r2SCAN+rVV10 predicts that polar orthorhombic (Pca21) HfO2 with Sn on 6.25% of the cation sites (clamped to the polar phase's (001) plane at -2% biaxial strain, in its own lowest orientation, one quasi-random Hf30Sn2O64 cell) has a mean Bader net atomic charge on tin of 2.60 e, a mean Bader net atomic charge on hafnium of 2.73 e and a mean Bader net atomic charge on oxygen of -1.36 e.